Computed values

Q: What does rev-vdW-DF2//r2SCAN+rVV10 give for the reaction O-H* + SnI4 → O-SnI3* + HI (first ligand exchange) on α-cristobalite SiO2(101) surface with 4.9 single silanol groups/nm² (slab area 1.63 nm² per cell) (remark: r2SCAN+rVV10 missed its lab check on barriers)?
A: The energy barrier relative to the adsorbed reactants is 1.11 eV, the relative energy of the TS (separated reactants = 0) is 0.46 eV, the reverse activation energy relative to the adsorbed products is 0.35 eV and the effective activation barrier E_eff (maximum height of any state above any preceding state, desorption included) is 1.13 eV.

Q: What does HSE06-D3(BJ)//r2SCAN+rVV10 give for the reaction N-WCl4* + NH3 + NH3 → N-WCl3(NH2)* + NH3·HCl (co-reactant's ligand exchange; following N-H* + WCl5 → N-WCl4* + HCl; the grafted W is bonded to one N of the surface; one surface proton has also moved) on β-Si3N4(0001), surface coverage 6.0 NH2 nm⁻² and 6.0 NH nm⁻² (periodic surface cell, 1.50 nm²) (remark: r2SCAN+rVV10 missed its lab check on barriers)?
A: The activation barrier relative to the adsorbed state is 1.11 eV, the saddle-point energy relative to the separated reactants is -0.19 eV and the reverse barrier from an intermediate is 0.63 eV.